Computed values

According to rev-vdW-DF2, BH adlayer on the Rh(211) surface (in-plane cell area 1.07 nm²) (remark: the surface itself rearranges) has an eΦ at an adsorbate coverage of 23.4 per nm² of 4.66 eV and an average Bader charge per adsorbate at a coverage of 23.4 nm⁻² of 0.11 e.
At the DFT (PBEsol) level, O interstitial in an O-enriched TiN(001)/a-SiO<sub>2</sub>/TiN(001) stack (+1.7 O/nm²) (2.2 angstrom beneath interface no. 1 within the electrode, 8.6×10¹³ per square centimetre) (remark: one site in one model; the defect moves or rebonds away from this site) shows a net atomic charge of O from Bader analysis of -1.37 e.